* a shorted capacitor of tetragonal (P4mm) BaTiO3 (001) between Pt(001) electrodes, 17 cation planes thick, ending in BaO, fcc Pt strained to fit the film, abrupt single-domain model, with Sr in place of all the outermost cations at its top interface, polarized away from the top interface: RPBE on r²SCAN+rVV10 geometries (remark: not checked against measurements) out-of-plane electric field in the film (negative if it opposes the polarization) 0.7 MV/cm
* short-circuited CoSi2/o-Hf0.5Zr0.5O2/CoSi2 heterostructure (polar Pca2_1 phase, Si-terminated electrodes, all layers (001)-oriented), ordered-alloy film of 16 cation layers, fluorite-structure CoSi2 strained to the film lattice, monodomain with sharp interfaces, polarization relative to the cubic fluorite phase: RPBE on r²SCAN+rVV10 geometries (remark: not checked against measurements; the electrode is strained by up to 5.1%) out-of-plane electric field in the film (negative if it opposes the polarization) 0.0 MV/cm
* a shorted capacitor of polar (Pca21) HfO2 (001) between VO2-ended SrVO3(001) electrodes, 8 cation planes thick, cubic perovskite SrVO3 strained to fit the film, abrupt single-domain model, polarization counted from cubic fluorite: self-consistent HSE06 on r²SCAN+rVV10 geometries (remark: not checked against measurements; the electrode is strained by up to 7.2%; an electrode reconstructed; sensitive to spin; a hybrid is unreliable in the metal) out-of-plane electric field in the film (negative if it opposes the polarization) 4.7 MV/cm
* ferroelectric Pca2_1 ZrO2(001) film sandwiched between Ta-terminated TaN(111) electrodes under short-circuit conditions, d = 8 cation planes, B1-phase TaN strained to be commensurate with the film, one domain, abrupt junctions, P referred to the cubic fluorite parent phase: LDA on r²SCAN+rVV10 geometries (remark: not checked against measurements; an electrode reconstructed) out-of-plane electric field in the film (negative if it opposes the polarization) 3.9 MV/cm
* metal–ferroelectric–metal stack (P4mm PbZr0.5Ti0.5O3 (001) film, RuO2 (101) electrodes with O termination, short-circuited), 11 cation planes thick, ending in (Zr,Ti)O2, ordered alloy, rutile RuO2 strained to fit the film, abrupt single-domain model: r²SCAN+rVV10 (remark: not checked against measurements; the electrode is strained by up to 5.5%; an electrode reconstructed; sensitive to spin) out-of-plane electric field in the film (negative if it opposes the polarization) -5.6 MV/cm
* a shorted capacitor of polar (Pca21) Hf0.5Zr0.5O2 (111) between Ru(0001) electrodes, 6 cation planes thick, ordered alloy, hcp Ru strained to fit the film, abrupt single-domain model, polarization counted from cubic fluorite, with Mo in place of all the outermost cations and 1 O added for each outermost cation at its top interface, polarized away from the top interface: LDA on r²SCAN+rVV10 geometries (remark: not checked against measurements) out-of-plane electric field in the film (negative if it opposes the polarization) -2.4 MV/cm
* MFM capacitor at V = 0 (film: Pca21 Hf0.5Zr0.5O2 (001), both electrodes: W (110)), N = 8 cation planes, ordered alloy, bcc W electrodes strained to the film, abrupt, single domain, P zero in cubic fluorite, top interface with a complete Nb outermost cation layer and 1/2 added O per outermost cation, P pointing toward the bottom interface: TASK on r²SCAN+rVV10 geometries (remark: not checked against measurements) out-of-plane electric field in the film (negative if it opposes the polarization) 1.9 MV/cm
* ferroelectric Pca2_1 ZrO2(001) film sandwiched between Ta-terminated TaC(111) electrodes under short-circuit conditions, d = 8 cation planes, B1-phase TaC strained to be commensurate with the film, one domain, abrupt junctions, P referred to the cubic fluorite parent phase: LDA on r²SCAN+rVV10 geometries (remark: not checked against measurements) out-of-plane electric field in the film (negative if it opposes the polarization) 4.1 MV/cm
* tetragonal PbTiO3(001) film (space group P4mm) between two short-circuited RuO2-terminated SrRuO3(001) electrodes, 17 cation monolayers, PbO terminal planes, cubic perovskite SrRuO3 electrodes strained in-plane to the film, atomically sharp single-domain model, top-interface terminal cations all replaced by La, polarization directed away from the top interface: RPBE on r²SCAN+rVV10 geometries (remark: not checked against measurements; sensitive to spin; carriers spilled into the film in r2SCAN+rVV10, so barriers and fields reflect a pinned band edge, not the interface) out-of-plane electric field in the film (negative if it opposes the polarization) -2.2 MV/cm
* ferroelectric Pca2_1 Hf0.5Zr0.5O2(001) film sandwiched between Ti-terminated TiN(111) electrodes under short-circuit conditions, 8 cation planes thick, ordered alloy, rock-salt TiN strained to fit the film, abrupt single-domain model, polarization counted from cubic fluorite, with 1/2 O removed and 1/2 N added for each outermost cation at its top interface, polarized toward the top interface: RPBE on r²SCAN+rVV10 geometries (remark: not checked against measurements; the film became distorted at an interface) out-of-plane electric field in the film (negative if it opposes the polarization) -2.4 MV/cm
* shorted capacitor of tetragonal (P4mm) PbZr0.5Ti0.5O3 (001) between Ru(0001) electrodes, 11 cation planes thick, ending in PbO, ordered alloy, hcp Ru strained to fit the film, single domain: RPBE on r²SCAN+rVV10 geometries (remark: not checked against measurements; an interface reacted) out-of-plane electric field in the film (negative if it opposes the polarization) 2.7 MV/cm
* shorted capacitor of monoclinic (P21/c) Hf0.5Zr0.5O2 (001) between RuAl(110) electrodes, 8 cation planes thick, ordered alloy, clamped to the polar phase's lattice, twofold axis a along the polar phase's long axis, CsCl-type RuAl strained to fit the film, abrupt single-domain model: LDA on r²SCAN+rVV10 geometries (remark: not checked against measurements) out-of-plane electric field in the film (magnitude) 0.0 MV/cm
* shorted capacitor of wurtzite Al0.67Sc0.33N (0001) on Pt(111) and under Au(111), 8 cation planes thick, ordered alloy with zigzag chains of the rarer cation, fcc Pt and fcc Au strained to fit the film, abrupt single-domain model, polarized away from the top interface: LDA on r²SCAN+rVV10 geometries (remark: not checked against measurements) out-of-plane electric field in the film (negative if it opposes the polarization) -1.0 MV/cm
* shorted capacitor of wurtzite Al0.67Sc0.33N (0001) on Mo(110) and under W(110), 8 cation planes thick, ordered alloy with zigzag chains of the rarer cation, bcc Mo and bcc W strained to fit the film, abrupt single-domain model, polarized away from the top interface: PBEsol on r²SCAN+rVV10 geometries (remark: not checked against measurements) out-of-plane electric field in the film (negative if it opposes the polarization) 2.4 MV/cm
* MFM capacitor at V = 0 (film: Pca21 Hf0.5Zr0.5O2 (001), both electrodes: Mo (110)), 8 cation planes, ordered alloy, bcc Mo strained to fit the film, single-domain abrupt model, P vs cubic fluorite, top-interface electrode layer of Ru instead of Mo, P↑ toward the top: r²SCAN+rVV10 (remark: not checked against measurements; an electrode reconstructed) out-of-plane electric field in the film (negative if it opposes the polarization) 4.9 MV/cm
* a shorted capacitor of polar (Pca21) HfO2 (111) between Ru(0001) electrodes, 6 cation planes thick, hcp Ru strained to fit the film, abrupt single-domain model, polarization counted from cubic fluorite, with 1/2 F added for each outermost cation at its top interface, polarized toward the top interface: RPBE on r²SCAN+rVV10 geometries (remark: not checked against measurements) out-of-plane electric field in the film (negative if it opposes the polarization) 0.5 MV/cm
* w-Al0.67Sc0.33N(0001) capacitor (Mo(110) electrodes, shorted, V = 0), 8 cation planes thick, ordered alloy with zigzag chains of the rarer cation, bcc Mo strained to fit the film, abrupt single-domain model, with Al in place of the metal of the electrode's first plane at its top interface, polarized away from the top interface: TASK on r²SCAN+rVV10 geometries (remark: not checked against measurements; an electrode reconstructed) out-of-plane electric field in the film (negative if it opposes the polarization) 4.4 MV/cm
* MFM capacitor at 0 V (ferroelectric: Pca21 Hf0.5Zr0.5O2 (111), both electrodes: Ir (111)), 6 cation planes thick, ordered alloy, fcc Ir strained to fit the film, abrupt single-domain model, polarization counted from cubic fluorite, with 1/2 O removed for each outermost cation at its top interface, polarized away from the top interface: TASK on r²SCAN+rVV10 geometries (remark: not checked against measurements) out-of-plane electric field in the film (negative if it opposes the polarization) 2.2 MV/cm
* a shorted capacitor of tetragonal (P4mm) PbZr0.5Ti0.5O3 (001) between Ni(001) electrodes, 17 cation planes thick, ending in PbO, ordered alloy, fcc Ni strained to fit the film, single domain: LDA on r²SCAN+rVV10 geometries (remark: not checked against measurements; an interface reacted) out-of-plane electric field in the film (negative if it opposes the polarization) -0.6 MV/cm
* tetragonal (P4mm) KNbO3(001) sandwiched between short-circuited Pt(001) electrodes, 16 cation planes, NbO2/KO terminated (bottom/top), fcc Pt electrodes strained to the film, abrupt monodomain model, P pointing toward the top interface: TASK on r²SCAN+rVV10 geometries (remark: not checked against measurements; a band edge is near the Fermi level in r2SCAN+rVV10, so carriers may spill into the film) out-of-plane electric field in the film (negative if it opposes the polarization) 0.0 MV/cm
* w-Al0.75Y0.25N(0001) capacitor (Ni(111) electrodes, shorted, V = 0), single-domain film of 8 cation layers, minority cations ordered in zigzag chains, sharp interfaces, fcc Ni electrodes strained to the film lattice: LDA on r²SCAN+rVV10 geometries (remark: not checked against measurements) out-of-plane electric field in the film (negative if it opposes the polarization) 2.0 MV/cm
* MFM capacitor at 0 V (ferroelectric: Pca21 Hf0.5Zr0.5O2 (111), both electrodes: Pt (111)), 6 cation planes thick, ordered alloy, fcc Pt strained to fit the film, abrupt single-domain model, polarization counted from cubic fluorite, with 1/2 O added for each outermost cation at its top interface, polarized away from the top interface: RPBE on r²SCAN+rVV10 geometries (remark: not checked against measurements; an electrode reconstructed) out-of-plane electric field in the film (negative if it opposes the polarization) -4.7 MV/cm
* short-circuited CoSi2/o-HfO2/CoSi2 heterostructure (polar Pca2_1 phase, Si-terminated electrodes, all layers (001)-oriented), idealized single-domain stack with sharp interfaces, film of 8 cation planes, its in-plane lattice imposed on CoSi2 (CaF2 prototype), polarization taken as the change from cubic fluorite: LDA on r²SCAN+rVV10 geometries (remark: not checked against measurements; the electrode is strained by up to 5.6%) out-of-plane electric field in the film (negative if it opposes the polarization) 0.1 MV/cm